First-principles data

formula, space group, system, method, remark, result
diamond cubic Si, Fd-3m, "C on Si's site next to interstitial Fe, net spin 3 μB at charge +1 and 2 μB at charge 0, in a metastable form at charge +1", HISS, the pair isn't bound at some charges; such values missed their lab check, "reorganization energy in charge state +1, from the optimized geometry of charge state 0 0.13 eV; Huang–Rhys factor for lattice relaxation after the charge-state change 0 → +1, evaluated in charge state +1 4.7; ħω_eff, charge state q = +1, along the +1/0 configuration coordinate 28 meV; reorganization energy in charge state 0, from the optimized geometry of charge state +1 0.13 eV; Huang–Rhys factor for lattice relaxation after the charge-state change +1 → 0, evaluated in charge state 0 4.5; ħω_eff, charge state q = 0, along the +1/0 configuration coordinate 29 meV"
InGaZnO4, P2/m, "W on In's site next to interstitial F, with its cations ordered, on the In site with 6 O neighbours at a mean 2.19 Å, net spin 0 μB at charge +2 and 1 μB at charge +1, in a metastable form at charge +1", HSE06 hybrid DFT, such values missed their lab check, "reorganization energy in charge state +2, from the optimized geometry of charge state +1 1.04 eV; Huang–Rhys factor for lattice relaxation after the charge-state change +1 → +2, evaluated in charge state +2 29; ħω_eff, charge state q = +2, along the +2/+1 configuration coordinate 31 meV; reorganization energy in charge state +1, from the optimized geometry of charge state +2 1.06 eV; Huang–Rhys factor for lattice relaxation after the charge-state change +2 → +1, evaluated in charge state +1 31; ħω_eff, charge state q = +1, along the +2/+1 configuration coordinate 29 meV"
zinc-blende ZnS, -, "chromium atom occupying a zinc lattice site, M_tot = 3 μ_B at q = +1, M_tot = 4 μ_B at q = 0", HISS, such values missed their lab check, "reorganization energy in charge state +1, from the optimized geometry of charge state 0 0.52 eV; Huang–Rhys factor for lattice relaxation after the charge-state change 0 → +1, evaluated in charge state +1 20; ħω_eff, charge state q = +1, along the +1/0 configuration coordinate 25 meV; reorganization energy in charge state 0, from the optimized geometry of charge state +1 0.54 eV; Huang–Rhys factor for lattice relaxation after the charge-state change +1 → 0, evaluated in charge state 0 21; ħω_eff, charge state q = 0, along the +1/0 configuration coordinate 25 meV"
ordered Hf0.5Zr0.5O2, "Pc, #7", "zinc atom occupying a hafnium lattice site, M_tot = 1 μ_B at q = -1, M_tot = 0 μ_B at q = -2", r2SCAN meta-GGA, one charge is never the lowest (negative U); from an extrapolated curve; such values missed their lab check, "reorganization energy in charge state -1, from the optimized geometry of charge state -2 0.70 eV; Huang–Rhys factor for lattice relaxation after the charge-state change -2 → -1, evaluated in charge state -1 19"
rutile GeO2, P42/mnm, "Ir on Ge's site, net spin 2 μB at charge +1 and 1 μB at charge 0", HISS, such values missed their lab check, "reorganization energy in charge state +1, from the optimized geometry of charge state 0 0.80 eV; Huang–Rhys factor for lattice relaxation after the charge-state change 0 → +1, evaluated in charge state +1 10; ħω_eff, charge state q = +1, along the +1/0 configuration coordinate 72 meV; reorganization energy in charge state 0, from the optimized geometry of charge state +1 0.80 eV; Huang–Rhys factor for lattice relaxation after the charge-state change +1 → 0, evaluated in charge state 0 10; ħω_eff, charge state q = 0, along the +1/0 configuration coordinate 72 meV"
alpha-GaN, -, "beryllium-zinc pair (Be_Ga–Zn_Ga), M_tot = 1 μ_B at q = +1, M_tot = 0 μ_B at q = 0", DD-r²SCAN, one charge is never the lowest (negative U); from an extrapolated curve; such values missed their lab check, "reorganization energy in charge state +1, from the optimized geometry of charge state 0 1.12 eV; Huang–Rhys factor for lattice relaxation after the charge-state change 0 → +1, evaluated in charge state +1 20"
zircon-type ZrSiO4, -, "fluorine atom occupying an oxygen lattice site, M_tot = 0 μ_B at q = +1, M_tot = 1 μ_B at q = 0", HISS, one charge is never the lowest (negative U); such values missed their lab check, "reorganization energy in charge state +1, from the optimized geometry of charge state 0 1.11 eV; Huang–Rhys factor for lattice relaxation after the charge-state change 0 → +1, evaluated in charge state +1 20; ħω_eff, charge state q = +1, along the +1/0 configuration coordinate 48 meV; reorganization energy in charge state 0, from the optimized geometry of charge state +1 1.05 eV; Huang–Rhys factor for lattice relaxation after the charge-state change +1 → 0, evaluated in charge state 0 19; ħω_eff, charge state q = 0, along the +1/0 configuration coordinate 47 meV"
4H-SiC, -, "titanium-vacancy pair (Ti_Si–Vac_Si), one Si(h) and one Si(k) site, total magnetic moment 2 μB in charge state 0 and 3 μB in charge state -1, metastable configuration for charge 0", HISS, the same atoms are lower as another defect; may be a broken-symmetry spin state; the spin is unsure; the pair isn't bound at some charges; such values missed their lab check, "reorganization energy in charge state 0, from the optimized geometry of charge state -1 0.33 eV; Huang–Rhys factor for lattice relaxation after the charge-state change -1 → 0, evaluated in charge state 0 4.7; ħω_eff, charge state q = 0, along the 0/-1 configuration coordinate 61 meV; reorganization energy in charge state -1, from the optimized geometry of charge state 0 0.30 eV; Huang–Rhys factor for lattice relaxation after the charge-state change 0 → -1, evaluated in charge state -1 4.2; ħω_eff, charge state q = -1, along the 0/-1 configuration coordinate 59 meV"
α-Al2O3, -, "platinum interstitial defect, N↑ − N↓ equivalent to 1 μB at q = -1 and 0 μB at q = -2, higher-lying local minimum at q = -1", r2SCAN meta-GGA, one charge is never the lowest (negative U); such values missed their lab check, "reorganization energy in charge state -1, from the optimized geometry of charge state -2 1.71 eV; reorganization energy in charge state -2, from the optimized geometry of charge state -1 2.41 eV"
monoclinic HfO2, "P21/c, #14", "silicon-hydrogen pair (Si_Hf–H_i), M_tot = 0 μ_B at q = +1, M_tot = 1 μ_B at q = 0", HSE06 hybrid DFT, one charge is never the lowest (negative U); from an extrapolated curve; such values missed their lab check, "reorganization energy in charge state 0, from the optimized geometry of charge state +1 2.31 eV"
diamond (C), -, "substitutional selenium atom, N↑ − N↓ equivalent to 1 μB at q = -1 and 0 μB at q = -2, higher-lying local minimum at q = -1", HISS, such values missed their lab check, "reorganization energy in charge state -1, from the optimized geometry of charge state -2 0.74 eV; Huang–Rhys factor for lattice relaxation after the charge-state change -2 → -1, evaluated in charge state -1 12; ħω_eff, charge state q = -1, along the -1/-2 configuration coordinate 63 meV; reorganization energy in charge state -2, from the optimized geometry of charge state -1 0.77 eV; Huang–Rhys factor for lattice relaxation after the charge-state change -1 → -2, evaluated in charge state -2 14; ħω_eff, charge state q = -2, along the -1/-2 configuration coordinate 56 meV"
hexagonal La2O3, P-3m1, "Sb on La's site, net spin 1 μB at charge +1 and 0 μB at charge 0", HISS, one charge is never the lowest (negative U); such values missed their lab check, "reorganization energy in charge state +1, from the optimized geometry of charge state 0 1.26 eV; Huang–Rhys factor for lattice relaxation after the charge-state change 0 → +1, evaluated in charge state +1 32; ħω_eff, charge state q = +1, along the +1/0 configuration coordinate 34 meV; reorganization energy in charge state 0, from the optimized geometry of charge state +1 1.38 eV; Huang–Rhys factor for lattice relaxation after the charge-state change +1 → 0, evaluated in charge state 0 37; ħω_eff, charge state q = 0, along the +1/0 configuration coordinate 33 meV"
hafnon (HfSiO4), -, "manganese atom occupying a hafnium lattice site, M_tot = 4 μ_B at q = +1, M_tot = 3 μ_B at q = 0", HISS, the spin is unsure; such values missed their lab check, "reorganization energy in charge state +1, from the optimized geometry of charge state 0 1.18 eV; Huang–Rhys factor for lattice relaxation after the charge-state change 0 → +1, evaluated in charge state +1 30; ħω_eff, charge state q = +1, along the +1/0 configuration coordinate 33 meV; reorganization energy in charge state 0, from the optimized geometry of charge state +1 1.51 eV; Huang–Rhys factor for lattice relaxation after the charge-state change +1 → 0, evaluated in charge state 0 35; ħω_eff, charge state q = 0, along the +1/0 configuration coordinate 38 meV"
zinc-blende GaAs, F-43m, "Sn on Ga's site next to a vacancy of Ga, net spin 2 μB at charge 0 and 1 μB at charge -1", HISS, such values missed their lab check, "reorganization energy in charge state 0, from the optimized geometry of charge state -1 0.21 eV; Huang–Rhys factor for lattice relaxation after the charge-state change -1 → 0, evaluated in charge state 0 17; ħω_eff, charge state q = 0, along the 0/-1 configuration coordinate 12 meV; reorganization energy in charge state -1, from the optimized geometry of charge state 0 0.30 eV; Huang–Rhys factor for lattice relaxation after the charge-state change 0 → -1, evaluated in charge state -1 21; ħω_eff, charge state q = -1, along the 0/-1 configuration coordinate 14 meV"
rutile TiO2, -, "mercury atom occupying a titanium lattice site, M_tot = 1 μ_B at q = +1, M_tot = 0 μ_B at q = 0", r2SCAN meta-GGA, one charge is never the lowest (negative U); depends on the cell's size; from an extrapolated curve; such values missed their lab check, "reorganization energy in charge state +1, from the optimized geometry of charge state 0 0.72 eV; Huang–Rhys factor for lattice relaxation after the charge-state change 0 → +1, evaluated in charge state +1 17"
wurtzite AlN, P63mc, "Ga on Al's site next to a vacancy of N, net spin 1 μB at charge +2 and 0 μB at charge +1", HISS, such values missed their lab check, "reorganization energy in charge state +2, from the optimized geometry of charge state +1 1.18 eV; Huang–Rhys factor for lattice relaxation after the charge-state change +1 → +2, evaluated in charge state +2 37; ħω_eff, charge state q = +2, along the +2/+1 configuration coordinate 28 meV; reorganization energy in charge state +1, from the optimized geometry of charge state +2 1.29 eV; Huang–Rhys factor for lattice relaxation after the charge-state change +2 → +1, evaluated in charge state +1 34; ħω_eff, charge state q = +1, along the +2/+1 configuration coordinate 34 meV"
α-quartz SiO2, "P3221, #154", "zirconium-oxygen pair (Zr_Si–O_i), M_tot = 2 μ_B at q = +2, M_tot = 1 μ_B at q = +1", HSE06 hybrid DFT, it has rearranged away from the named sites; from an extrapolated curve; such values missed their lab check, "reorganization energy in charge state +2, from the optimized geometry of charge state +1 2.32 eV"
B4 ZnO, -, "gallium-vacancy pair (Ga_Zn–Vac_O), N↑ − N↓ equivalent to 0 μB at q = +3 and 1 μB at q = +2, higher-lying local minimum at q = +3", HSE06 hybrid DFT, one charge is never the lowest (negative U); the pair isn't bound at some charges; from an extrapolated curve; such values missed their lab check, "reorganization energy in charge state +2, from the optimized geometry of charge state +3 1.14 eV; Huang–Rhys factor for lattice relaxation after the charge-state change +3 → +2, evaluated in charge state +2 51"
monoclinic Ga2O3, -, "carbon-vacancy pair (C_O–Vac_O), at O sites with 4 Ga neighbors (average 2.01 Å) and 3 Ga neighbors (average 1.87 Å), spin moment 1 μB in the -1 charge state and 0 μB in the -2 charge state, with the -1 charge state in a metastable structure", HISS, one charge is never the lowest (negative U); such values missed their lab check, "reorganization energy in charge state -1, from the optimized geometry of charge state -2 1.22 eV; Huang–Rhys factor for lattice relaxation after the charge-state change -2 → -1, evaluated in charge state -1 31; ħω_eff, charge state q = -1, along the -1/-2 configuration coordinate 34 meV; reorganization energy in charge state -2, from the optimized geometry of charge state -1 1.42 eV; Huang–Rhys factor for lattice relaxation after the charge-state change -1 → -2, evaluated in charge state -2 29; ħω_eff, charge state q = -2, along the -1/-2 configuration coordinate 44 meV"
β-Si3N4, P63/m, "C on Si's site next to Ti on Si's site, net spin 0 μB at charge -2 and 1 μB at charge -3, in a metastable form at charge -2", HSE06 hybrid DFT, it has rearranged away from the named sites; such values missed their lab check, "reorganization energy in charge state -2, from the optimized geometry of charge state -3 0.70 eV; Huang–Rhys factor for lattice relaxation after the charge-state change -3 → -2, evaluated in charge state -2 9.8; ħω_eff, charge state q = -2, along the -2/-3 configuration coordinate 60 meV; reorganization energy in charge state -3, from the optimized geometry of charge state -2 0.71 eV; Huang–Rhys factor for lattice relaxation after the charge-state change -2 → -3, evaluated in charge state -3 10; ħω_eff, charge state q = -3, along the -2/-3 configuration coordinate 57 meV"
cassiterite (SnO2), -, "oxygen self-interstitial, M_tot = 1 μ_B at q = +1, M_tot = 0 μ_B at q = 0", r2SCAN meta-GGA, one charge would lose its carrier to a band; from an extrapolated curve; such values missed their lab check, "reorganization energy in charge state +1, from the optimized geometry of charge state 0 1.19 eV; Huang–Rhys factor for lattice relaxation after the charge-state change 0 → +1, evaluated in charge state +1 49"
monoclinic ZrO2, "P21/c, #14", "nitrogen interstitial defect, M_tot = 0 μ_B at q = +3, M_tot = 1 μ_B at q = +2", HSE06 hybrid DFT, such values missed their lab check, "reorganization energy in charge state +3, from the optimized geometry of charge state +2 1.27 eV; Huang–Rhys factor for lattice relaxation after the charge-state change +2 → +3, evaluated in charge state +3 25; ħω_eff, charge state q = +3, along the +3/+2 configuration coordinate 47 meV; reorganization energy in charge state +2, from the optimized geometry of charge state +3 1.37 eV; Huang–Rhys factor for lattice relaxation after the charge-state change +3 → +2, evaluated in charge state +2 27; ħω_eff, charge state q = +2, along the +3/+2 configuration coordinate 45 meV"
3R-MoS2, "R3m, #160", "chlorine atom occupying a sulfur lattice site, at the 3a Wyckoff position with 3 Mo nearest neighbours, average distance 2.40 Å", DD-RSH-CAM, "unreliable, as a larger cell changes the relaxation energy greatly; this method missed its lab check on levels", reorganization energy for hole capture by the q = 0 defect 0.19 eV
3C-GaP, -, "phosphorus self-interstitial, N↑ − N↓ equivalent to 0 μB at q = +1 and 1 μB at q = 0, higher-lying local minimum at q = +1", r2SCAN meta-GGA, such values missed their lab check, "reorganization energy in charge state +1, from the optimized geometry of charge state 0 0.21 eV; Huang–Rhys factor for lattice relaxation after the charge-state change 0 → +1, evaluated in charge state +1 23; ħω_eff, charge state q = +1, along the +1/0 configuration coordinate 8 meV; reorganization energy in charge state 0, from the optimized geometry of charge state +1 0.23 eV; Huang–Rhys factor for lattice relaxation after the charge-state change +1 → 0, evaluated in charge state 0 17; ħω_eff, charge state q = 0, along the +1/0 configuration coordinate 13 meV"